| crystal | space group | method | remark | net magnetization [μB/atom] |
|---|---|---|---|---|
| trigonal KGaSbH | P3m1 | r2SCAN | - | 0.00 |
| YZrSb | I4/mmm | r2SCAN+rVV10 | the magnetic order is undecided | 0.10 |
| Ca3Mg | Pm-3m | r2SCAN+rVV10 | - | 0.00 |
| orthorhombic Na2AgAs | Cmcm | r2SCAN | - | 0.00 |
| monoclinic Tl2AgScCl6 | C2/m | r2SCAN+rVV10 | - | 0.00 |
| half-Heusler LiCdSb | - | r2SCAN+rVV10 | - | 0.00 |
| cubic Cs2NiVI6 | Fm-3m | r2SCAN+rVV10 | - | 0.50 |
| trigonal dititanium carbide | R-3m | r2SCAN+rVV10 | - | 0.00 |
| hexagonal Sc5Ge3 | P6_3/mcm | r2SCAN | - | 0.00 |
| cubic Fe2RhGe | F-43m | PBE | - | 1.26 |
| rhombohedral NaLiB2O4 | R3 | r2SCAN | - | 0.00 |
| M'-lutetium tantalate | - | r2SCAN+rVV10 | - | 0.00 |
| LuRh3 | P63/mmc | r2SCAN | - | 0.00 |
| monoclinic CsPd2As2 | C2/m | r2SCAN+rVV10 | - | 0.00 |
| rhombohedral CoNi3P12 | R-3 | r2SCAN | - | 0.00 |
| baddeleyite-type niobium oxynitride | - | r2SCAN+D4 | - | 0.00 |
| BaAuTeF | P4/nmm | r2SCAN+rVV10 | - | 0.00 |
| rhombohedral La2BePdO6 | R-3 | r2SCAN | - | 0.00 |
| corderoite (Hg3S2Cl2) | - | HSE06 | - | 0.00 |
| Yb | Fm-3m | r2SCAN | - | 0.00 |
| tetragonal SrPt2Si2 | I4/mmm | PBE | - | 0.00 |
| orthorhombic Ca2MgPN | Pmm2 | r2SCAN | - | 0.00 |
| I-copper tungsten selenide | - | r2SCAN+rVV10 | - | 0.00 |
| rhombohedral cadmium cyanamide | R3m | r2SCAN | - | 0.00 |
| tetragonal Mg4Rh2H11 | P4mm | r2SCAN | - | 0.00 |
| tetragonal ScZrCo4Si4 | P4/mmm | r2SCAN | - | 0.00 |
| orthorhombic LuHg3 | Cmcm | r2SCAN | - | 0.00 |
| rocksalt cesium hydride | - | r2SCAN | - | 0.00 |
| orthorhombic sodium iodate | Pnma | r2SCAN+rVV10 | - | 0.00 |
| Tl2Al2Sb2O7 | P-3m1 | HSE06 | - | 0.00 |
| rhombohedral yttrium oxychloride | - | r2SCAN | - | 0.00 |
| monoclinic arsenic trioxide | Cc | r2SCAN+rVV10 | - | 0.00 |